First-principles data

MgTiO₃, (0001) surface slab, thickness ~9 Å, Sn replacing the outermost Mg atoms / HSE03 / theoretical smallest direct gap 3.957 eV
WMoTe₄ in Pmmn, No. 59, nanosheet, 2 layers thick / HSE06@PBE / theoretical smallest direct gap 1.489 eV